IrNiCuAl3 (space group P4mm) was studied in SevenNet-0 (machine-learned potential) (remark: doubtful: it relaxed to a cell whose proportions differ from the given one's by over 8%), where its B_0 equals 148 GPa.

Within MACE-MPA-0 (machine-learned potential), Hf2SnSiO8 (space group P-1) is found to have a B_0 of 230 GPa.

Zn5SSe2Te2 (space group R3m) was studied in SevenNet-0+D3(BJ) (machine-learned potential), where its B_0 equals 61 GPa.

HfTi2N3 (space group I4/mmm) was studied in PET-OMat-S (machine-learned potential), where its B_0 equals 257 GPa.